Calculated properties

At the r2SCAN meta-GGA level, SrB$_{5}$O$_{7}$F$_{3}$ (Cmc2$_{1}$) shows a highest polar longitudinal frequency of 1492 cm-1. According to r2SCAN+SOC, electrons in InGaF4 (C2/c) has a Seebeck coefficient at 600 K (doping 1e+18 per cm³) of -506 μV/K, a Seebeck coefficient at 600 K (doping 1e+19 per cm³) of -310 μV/K, a Seebeck coefficient at 600 K (doping 1e+20 per cm³) of -137 μV/K and a Seebeck coefficient at 600 K (doping 1e+21 per cm³) of -84 μV/K. At the r2SCAN meta-GGA level, BaGeOF4 (Pbcm) (at 600 K) shows a frequency below which heat is carried in 100 nm grains (50%) of 62 cm-1 and a frequency below which heat is carried in 100 nm grains (90%) of 519 cm-1. At the r2SCAN meta-GGA level, V8C7 (P4332) (at 600 K) shows a cubic forces at classical thermal displacements percent of harmonic of 16 and a four phonon percent of heat carrying phonons scattering of 4.